DFT results

Crystal; Symmetry; Case; Theory; Remark; Result
Sc3AlN4; Pmmm; neutral Al-on-Sc antisite (site 2 of 2), under +0.75% of biaxial strain in the (100) plane ({110} on the underlying cubic axes), 32-atom cell, from the pure elements; LDA; doubtful: it includes the strain energy of another functional's geometry; formation energy 2.38 eV
In2NAs; R3m; (11-20) surface, 7.7 Å film; LDA; -; ionisation energy 4.96 eV